{"formula": "c-BN", "case": "substitutional carbon impurity at the boron site adjacent to a boron monovacancy (CB–VB), energetically preferred configuration in each charge state", "xc": "DD-r2SCAN", "remark": "not checked against measurements", "lowest principal value of the defect elastic dipole, q = -2, Fermi energy at the valence-band maximum (expansion positive) [eV]": 1.6, "intermediate principal value of the force dipole tensor (elastic dipole, positive for dilation of the crystal) in the -2 charge state, EF at the valence band top [eV]": 3.1, "highest principal component of the elastic dipole tensor, P_max (charge state -2, Fermi level at the valence band maximum, positive for expansion of the host) [eV]": 5.5}
{"formula": "the transition state of the gas-phase oxidative addition MoCp2 + NH3 → MoH(NH2)Cp2", "case": "triplet path", "xc": "ωB97X-D3(BJ)", "breaking N–H bond length [angstrom]": 1.42, "Mayer bond order of the breaking N–H bond": 0.40, "forming Mo–N bond length [angstrom]": 2.11, "Mayer bond order of the forming Mo-N bond": 0.51, "forming Mo–H bond length [angstrom]": 1.73, "Mayer bond order of the forming Mo-H bond": 0.55}
{"formula": "HfO2, polar orthorhombic Pca21 structure, O sublattice 1.56% vacant with no charge compensation", "case": "Hf32O63 simulation cell under stress-free conditions, homogeneous 180° switching with the roles of the ferroelectric and spacer layers reversed", "xc": "r2SCAN+rVV10", "remark": "this method missed its lab check; another path to the same state is lower; real films switch at far lower fields", "intrinsic coercive field from the maximum slope of the switching path, forward [MV/cm]": 18.2, "intrinsic coercive field from max. dE/dP along the path, backward switching [MV/cm]": 17.6}
{"formula": "gas-phase reaction ZnH(OEt) → ZnH2 + MeCHO", "xc": "ωB97M-V//PBE0-D3(BJ)", "remark": "not checked against measurements", "enthalpy of activation at 298 K (one step) [kJ mol⁻¹]": 138.7, "activation Gibbs energy ΔG‡ at 298 K and 1 bar for a single step [kJ mol⁻¹]": 141, "activation Gibbs energy ΔG‡ at 500 K and 1 bar for a single step [kJ mol⁻¹]": 141, "activation Gibbs energy ΔG‡ at 700 K and 1 bar for a single step [kJ mol⁻¹]": 141}
{"formula": "Ru interstitial in a-Ga2O3", "case": "q = +2, midgap Fermi level, mean over the most stable site in each supercell", "xc": "r²SCAN", "remark": "not checked against measurements; a learned potential made the glass; charge or spin leaves the guest in some cells; an electronic state is unsure", "incorporation energy with respect to bulk Ru [eV]": 0.71, "solution energy with a gas-phase Ru atom as reference [eV]": -5.56}
{"formula": "isolated system of one neutral scandium atom and one neutral niobium atom", "case": "lowest state found, impact parameter b = 0, vs. Ecm", "xc": "scalar-relativistic LDA", "remark": "not checked against measurements", "minimum approach distance at an energy of 1 eV [angstrom]": 1.608, "minimum approach distance at an energy of 3 eV [angstrom]": 1.553, "minimum approach distance at an energy of 10 eV [angstrom]": 1.436, "minimum approach distance at an energy of 30 eV [angstrom]": 1.264, "minimum approach distance at an energy of 100 eV [angstrom]": 1.025, "minimum approach distance at an energy of 300 eV [angstrom]": 0.802}
{"formula": "the reaction Ru(Me-amd)(CO)2* → Ru(CO)2* + Me-amd* on Ru(0001)", "case": "Me-amd: N,N'-dimethylacetamidinate", "xc": "RPBE//rev-vdW-DF2", "remark": "DFT didn't follow the whole path", "barrier height from the adsorbed reactant to the transition state [eV]": 0.83}
{"formula": "NbCl5⁻ formation from gaseous NbCl5(PH3) by electron-induced dipolar dissociation with loss of PH3⁺", "xc": "ωB97M-V//ωB97X-D3(BJ)", "remark": "not checked against measurements", "thermodynamic threshold energy at 0 K [eV]": 6.97}
{"formula": "amorphous HfO2 with 6.7 OH per nm²", "case": "reaction APTES → C9H22NO3Si* + H* (by N-H scission; APTES = (3-aminopropyl)triethoxysilane), 1.19 nm² cell", "xc": "HSE06-D3(BJ)//r2SCAN+rVV10", "remark": "not checked against measurements; one patch of a glass that a learned potential made", "ΔEr for forming the adsorbed products from the non-interacting reactants, with the surface annealed [eV]": -1.33}
{"formula": "CH3F adsorbed on Co(0001)", "xc": "optB88-vdW//rev-vdW-DF2", "remark": "the same calculation in rev-vdW-DF2 missed its lab check", "Ead (negative = bound) [eV]": -0.27, "E_form (ref. CH4(g), HF(g), H2(g)) [eV]": 0.80}
{"formula": "aqueous Si-N acid hydrolysis of Si(OH)3-NHSiH3 (SiN cluster model) with H3O⁺", "case": "associative alternative to the lowest reaction path identified, at 1 M etchant with 3 more explicit waters", "xc": "LC-ωPBE-D3(BJ)/SMD//B3LYP-D4", "remark": "this method missed its lab check; ωB97M-V's Si-N barriers are far below those from measured etch rates", "Δ‡G at 25 °C (greatest increase from the reactants or any preceding local minimum) [kJ mol⁻¹]": 49.2}
{"formula": "HCN adsorbed on the (010) surface of NiSi with mixed Ni/Si termination (lattice parameters b < a < c)", "xc": "RPBE//rev-vdW-DF2", "remark": "the same calculation in rev-vdW-DF2 missed its lab check", "Ead (negative = bound) [eV]": -1.19, "E_form (ref. CH4(g), NH3(g), H2(g)) [eV]": 2.01}
{"formula": "CH3CH(CH3)NH2/Rh(111)", "xc": "optB88-vdW//rev-vdW-DF2", "remark": "the same calculation in rev-vdW-DF2 missed its lab check on binding energies", "adsorption free energy in the harmonic approximation at 200 °C and 10 Pa [eV]": -0.20, "adsorption free energy in the harmonic approximation at 300 °C and 10 Pa [eV]": 0.06, "adsorption free energy in the harmonic approximation at 400 °C and 10 Pa [eV]": 0.31}
{"formula": "cubic Y2O3", "case": "substitutional nitrogen impurity at the oxygen site (NO), 0 charge state, S = 1/2, symmetry close to C1", "xc": "PBEsol on HSE06 geometries", "spin population summed over all N atoms [electrons]": 0.78, "spin population summed over all O atoms [electrons]": 0.19, "spin population summed over all Y atoms [electrons]": 0.03}
{"formula": "amorphous indium zinc oxide with an atomic In:Zn ratio of 2:1", "case": "O atom (neighbours In at 2.12 Å (which has 6 O), In at 2.14 Å (3 O), Zn at 2.15 Å (4 O), In at 2.20 Å (5 O); 2.47 Å from the defect) at an O vacancy holding one H (charge 0; as H on metal; the missing O was bonded to 3 In; nearest metals In at 2.0 Å, In at 2.0 Å, In at 2.7 Å, In at 3.4 Å and In at 3.5 Å)", "xc": "r²SCAN", "remark": "not checked against measurements; a learned potential made the glass; it may ionize in a larger cell; this form is never the stable one in HSE06", "Fermi contact coupling A_iso of ¹⁷O [MHz]": -27.4, "¹⁷O HFC tensor principal value of least magnitude [MHz]": -20.2, "principal value of A(¹⁷O) with the second-largest magnitude [MHz]": -20.3, "largest-magnitude principal value of the ¹⁷O hyperfine tensor [MHz]": -41.5}
{"formula": "glassy InGaZnO4", "case": "O atom (bonded to 1 In and 3 Ga; 2.62 Å from the defect) at an O vacancy holding two H (charge +2; as one H on metal and a hydroxyl; the missing O was bonded to 2 In, 1 Ga and 1 Zn; nearest metals In at 2.0 Å, Zn at 2.1 Å, Ga at 2.3 Å, In at 2.8 Å and Zn at 3.2 Å)", "xc": "r²SCAN", "remark": "such values missed their lab check; a learned potential made the glass", "oxygen-17 quadrupolar coupling C_Q [MHz]": 2.58, "quadrupolar asymmetry parameter ηQ": 0.68}
{"formula": "β-Ga2O3", "sg": "C2/m", "case": "C on O's site, charge +4, at a 4-fold site of Ga and a 3-fold site of O, C1 symmetry, local vibrational mode: the highest of 3 found about its light atoms", "xc": "r²SCAN", "remark": "its lab check passed, but had no case like this; further local modes may be missing", "¹²C→¹³C isotope shift of the harmonic frequency for the defect's C atom [cm^-1]": -41.5, "harmonic isotopic shift on replacing ¹⁶O with ¹⁸O at a site 1.28 Å from the defect's C [cm^-1]": -12.5}
{"formula": "pristine (111) face of Cu2O", "case": "ordered monolayer of the carboxylic acid C12H24O3 (R-COOH → RCOO* + H*, R = 11-hydroxyundecyl, H* on a surface anion)", "xc": "rev-vdW-DF2", "remark": "not checked against measurements; a non-stoichiometric surface may be more stable; a small difference, which magnifies errors; at one density or more, not every molecule is bonded to the surface; at one density or more, protons moved, so the layer isn't quite the equation's product; at one density or more, includes a rearrangement of the surface", "ΔE_rxn per additional molecule for a coverage change from 3.23 to 4.84 nm⁻² (exothermic if negative) [eV]": -1.9}
{"formula": "polar orthorhombic (Pca21) ZrO2 with Te on 12.5% of the cation sites", "case": "cell relaxed to zero stress, single Zr28Te4O64 SQS, all units switched together through Pbcm, oxygen penetrating the cation planes", "xc": "r²SCAN", "remark": "the same calculation in r2SCAN+rVV10 missed its lab check; real films switch at far lower fields", "intrinsic coercive field from the maximum slope of the switching path, forward [MV/cm]": 16.4, "intrinsic coercive field from max. dE/dP along the path, backward switching [MV/cm]": 17.7}
{"formula": "α-cristobalite SiO2(101) with 4.9 single silanols per nm²", "case": "N atom (in C7H20HfN3; bonded to 2 C and Hf; one of 2 alike) of the adsorbed product of the step O-Hf(NEtMe)3* + MeNH2 → O-Hf(NHMe)(NEtMe)2* + HNEtMe (earlier: Hf(NEtMe)4 binds at O-H and loses NEtMe as HNEtMe), coverage 0.61 per nm²", "xc": "r2SCAN on r2SCAN+rVV10 geometries", "remark": "the product may have lower forms", "ground-state Bader charge of N [e]": -1.29, "Bader charge of N with the core hole (hole charge included) [e]": -1.20, "gain in QTAIM electron population of the adsorbate due to the core hole (exaggerates the charge transfer)": 0.12, "difference between the highest and lowest initial-state N 1s shifts of like atoms [eV]": 0.13}
{"formula": "aqueous cleavage of the Si-N bond of Si(OH)3-NH2 (a cluster model of silicon nitride) by water (helped by NH4⁺)", "case": "extra explicit waters: 3, etchant: 1 M, mechanism: associative", "xc": "ωB97M-V/SMD//B3LYP-D4", "remark": "this method missed its lab check", "electronic energy change on forming the reactant complex from the isolated reactants [kJ mol⁻¹]": -51.0, "Eel(TS1) − Eel(separated reactants) for Si–O bond formation with H transfer [kJ mol⁻¹]": -26.2, "electronic energy ΔE of the first intermediate (an adduct) with the separated reactants as zero [kJ mol⁻¹]": -44.7, "electronic energy of TS2 (2 H transfers) relative to the separated reactants [kJ mol⁻¹]": -32.2, "electronic energy change on forming the second intermediate (an adduct) from the isolated reactants [kJ mol⁻¹]": -85.9, "relative electronic energy of TS3 (Si-N scission, separated reactants set to zero) [kJ mol⁻¹]": -62.4}
{"formula": "amorphous indium zinc oxide with an atomic In:Zn ratio of 1:1", "case": "O atom (bonded to 1 In and 3 Zn; 3.66 Å from the defect) at an O vacancy (charge 0; the missing O was bonded to 1 In and 3 Zn; nearest metals Zn at 1.4 Å, Zn at 1.8 Å, Zn at 1.9 Å, In at 2.3 Å and Zn at 3.0 Å)", "xc": "LAK on r2SCAN geometries", "remark": "such values missed their lab check; a learned potential made the glass; the sign means little, as η is near 1", "oxygen-17 quadrupolar coupling C_Q [MHz]": 2.96}
{"formula": "single tungsten adatom at the B-type step edge, with its triangular microfacet, on platinum (111)", "xc": "GGA-PBEsol", "remark": "the adatom is metastable, as it's lower once it enters or rearranges the surface", "adsorption energy difference between the foot of the step and the terrace (step minus terrace, negative if the step is favored) [eV]": -1.390}
{"formula": "gas-phase reaction Si(NMe2)3(OEt) → Si(NMe2)3 + OEt", "xc": "CCSD(T)//PBE0-D3(BJ)", "remark": "not checked against measurements", "reaction enthalpy for bond cleavage at 298 K [kJ mol⁻¹]": 514.3}
{"formula": "interstitial O in amorphous In-Ga-Zn oxide (In:Ga:Zn = 1:3:6)", "case": "at a site where it rests at charge 0 as a peroxide ion, with O bonded to Zn at 1.97 Å, In at 2.19 Å, and O bonded to Ga at 1.86 Å, Zn at 2.13 Å, Zn at 2.23 Å", "xc": "HISS", "remark": "a learned potential made the glass; not checked against measurements, and a related check on crystals missed; one site in one model", "transition level ε(2-/0) measured down from the CBM [eV]": 1.69, "transition level ε(2-/0) measured from the VBM [eV]": 1.83}
{"formula": "Y replacing one Pd atom in isolated 1L pentagonal PdSe2", "xc": "r2SCAN+rVV10 with spin–orbit coupling", "remark": "such values missed their lab check", "transition level ε(0/+) measured from the VBM [eV]": 0.48, "transition level ε(0/+) measured down from the CBM [eV]": 1.12, "position of the +1/0 defect transition level relative to E_vac [eV]": -5.12, "transition level ε(-/0) measured from the VBM [eV]": 1.02, "transition level ε(-/0) measured down from the CBM [eV]": 0.59, "position of the 0/-1 defect transition level relative to E_vac [eV]": -4.59}
{"formula": "Ge interstitial in a-TaN", "case": "relaxed from the largest voids, site-averaged", "xc": "PBEsol on r2SCAN geometries", "remark": "the same calculation in r2SCAN missed its lab check; a learned potential made the glass; the glass settled further at some sites; some hops don't start from their lowest state; single hops understate the barrier to diffusion", "min Em (single hop) [eV]": 2.77, "transition-state solution energy for the easiest hop, relative to bulk germanium [eV]": 3.68}
{"formula": "unsupported defect-free monolayer hexagonal BN carrying a single bromine atom", "case": "atom at the site where it lands", "xc": "rev-vdW-DF2 on r2SCAN+rVV10 geometries", "total spin magnetic moment [Bohr magnetons]": 1}
{"formula": "amorphous multicomponent oxide with In, Ga and Zn cations in a mole ratio of 1:1:4", "case": "Zn atom (bonded to 4 O; 2.59 Å from the defect) at interstitial H (charge -1; as a hydroxyl; nearest metals In at 2.4 Å, Zn at 2.5 Å, In at 2.6 Å, Zn at 2.6 Å and Ga at 3.5 Å)", "xc": "LAK on r2SCAN geometries", "remark": "such values missed their lab check; a learned potential made the glass; it may ionize in a larger cell; metals trap two of the electrons, and in HSE06 such forms are almost never as stable as charge +1", "nuclear quadrupole coupling constant C_Q of ⁶⁷Zn [MHz]": -28.7}
{"formula": "ionizing electron–NiCl2(OH2) collision producing NiCl2 + H2O⁺ + 2e in the gas phase", "xc": "ωB97M-V//ωB97X-D3(BJ)", "remark": "not checked against measurements", "thermodynamic threshold energy at 0 K [eV]": 13.24}
{"formula": "amorphous multicomponent oxide with In, Ga and Zn cations in a mole ratio of 4:1:1", "case": "In atom (with a share of the trapped electrons; neighbours O at 2.23, 2.31, 2.33, 2.33 and 2.41 Å; nearest metal In at 2.94 Å; 1.62 Å from the defect) at an O vacancy (charge 0; the missing O was bonded to 2 In and 1 Ga; nearest metals In at 1.6 Å, In at 1.8 Å, Ga at 2.8 Å, In at 3.2 Å and In at 3.9 Å)", "xc": "LAK on r2SCAN geometries", "remark": "such values missed their lab check, which had only other elements; a learned potential made the glass; includes a lasting rearrangement of the glass; the sign means little, as η is near 1", "indium-115 quadrupolar coupling C_Q [MHz]": -213, "quadrupolar asymmetry parameter ηQ": 0.98}
{"formula": "W(110) (clean surface)", "case": "methanesulfonic acid adsorbed, cell footprint 1.13 nm²", "xc": "r2SCAN+rVV10", "remark": "a lower, reacted state exists", "adsorption energy for molecular (undissociated) adsorption, negative if favorable [eV]": -1.20}